Computed values

Q: What does r2SCAN+rVV10 give for Rb2S3Si [C2/m]?
A: The formation energy is -1.32 eV atom⁻¹.

Task: estimate the r2SCAN result for TaNF [C2/m].
Answer: formation energy -1.91 eV atom⁻¹